Calculated properties

| formula | space group | system | method | result |
|---|---|---|---|---|
| Ag2CuAl3 | P3m1 | In substituting for Al (next to 3 Ag and 9 Al), 1 in 12 | PBE | cell parameter a 2.937 Å; cell length c 13.15 Å; mean dopant-site bond length (CN = 12) 2.917 Å; volume change per atom 2.393 % |
| orthorhombic ordered Zr₀.₅Ti₀.₅O₂ | Pnc2 | - | PBEsol | cell parameter a 5.007 Å; cell parameter along the b axis 4.815 Å; cell length c 5.592 Å |